Simulation summary

Within r2SCAN with HSE06 band edges, a W₃Hf gate electrode on amorphous ZrO₂ (remark: a learned potential made the glass; doubtful) is found to have a φBp of 3.96 eV.

hexagonal Hf₂S (0001) on wurtzite-derived Mg₂PN₃ (100) was studied in r2SCAN+rVV10 with HSE06 band edges (remark: this method failed a lab check: a barrier's change between two metals on one substrate), where its φBn equals 2.33 eV and its φBp equals 2.82 eV.

the tetragonal CuBSe₂ (110)/cubic Y₂Ti₂O₇ (110) heterointerface was studied in r2SCAN+rVV10 with HSE06 band edges, where its Ev(film) - Ev(substrate) equals 3.47 eV and its Ec(film) - Ec(substrate) equals 1.32 eV.

Within r2SCAN+rVV10, cubic Sc₂O₃ (100)/cubic PbS (100) is found to have an ideal work of separation (W_sep) of 0.806 J/m², a shortest nearest-neighbor distance across the interface of 2.24 angstrom and an interfacial dipole shift of -0.0785 eV.